Calculations on ScRu$_2$Co (space group #123) with GGA-PBEsol yield a ρ$_{calc}$ of 9.254 g/cm³, an average nearest-neighbor distance of 2.670 Å, a lattice parameter a of 3.777 Å, a unit-cell parameter c of 3.850 Å and a mean distance d$_{avg}$ of the 12 nearest atoms from the Ru site of 2.688 Å.